W(110) on BaWO4(001) (scheelite structure) by r2SCAN+rVV10 -> equilibrium interface separation d$_{eq}$ 1.43 Å
Pt on amorphous HfO2 by DFT (r2SCAN) (remark: a learned potential made the glass; this method failed a lab check: effective work function on HfO₂) -> effective work function 5.09 eV
ZnTe$_{0.5}$Se$_{0.5}$–ZnSe heterointerface on GaAs(001) by HSE06 with spin–orbit coupling -> conduction band discontinuity ΔE$_c$ (positive if higher in ZnSe) -0.347 eV, valence band discontinuity ΔE$_v$ (positive if higher in ZnTe0.5Se0.5) 0.750 eV, calculated band gap E$_g$ of ZnTe0.5Se0.5 1.92 eV, calculated band gap E$_g$ of ZnSe 2.32 eV
tetragonal copper zinc germanium sulfide (110) deposited on cubic lead sulfide (110) by r2SCAN+rVV10 -> W$_{sep}$ 0.738 J/m², shortest film–substrate distance 2.17 Å, potential step due to the interface dipole 0.493 eV
bilayer AcTe$_3$ by r2SCAN+rVV10 (remark: this method failed a lab check: work of separation) -> work of separation W$_{sep}$ 0.339 J/m²
MgSiN$_2$(100) on top of Ge(100) by r2SCAN+rVV10 -> W$_{sep}$ 1.63 J/m², shortest film–substrate distance 1.89 Å, potential step due to the interface dipole -0.314 eV
monoclinic Ca$_5$As$_4$P$_4$ (space group C2/m) by DFT (r2SCAN) -> modulus of rigidity 37 GPa, Young's modulus E 90 GPa
CaI$_2$/W$_{0.5}$Mo$_{0.5}$Te$_2$ vdW heterojunction by HSE06 with r2SCAN's spin-orbit shift -> calculated band gap E$_g$ of W0.5Mo0.5Te2 1.29 eV, calculated band gap E$_g$ of CaI$_2$ 4.65 eV
quartz-structured SiO$_2$(0001) covered by Pt(001) by r2SCAN+rVV10 (remark: this method failed a lab check: a work of adhesion's change between two substrates) -> W$_{sep}$ 0.380 J/m², adhesion energy W$_{ad}$ (capped at twice the metal's surface energy) 0.384 J/m², Young–Dupré contact angle 148 deg
MgPSe3 on MoSeS by r2SCAN+rVV10 with HSE06 band edges (remark: this method failed a lab check: barrier for holes) -> valence band discontinuity ΔE$_v$ (positive if higher in MoSeS) 0.316 eV
RbYS$_2$(0001) on top of InP(111)A, coincidence cell 3 by r2SCAN+rVV10 -> W$_{sep}$ 0.323 J/m², shortest film–substrate distance 3.42 Å, potential step due to the interface dipole -1.57 eV
ZnSnAs$_2$(100) with a Ba$_2$ZrO$_4$(001) overlayer by r2SCAN+rVV10 with HSE06 band edges -> valence band discontinuity ΔE$_v$ (positive if higher in Ba$_2$ZrO$_4$) -2.59 eV, conduction band discontinuity ΔE$_c$ (positive if higher in Ba$_2$ZrO$_4$) 1.38 eV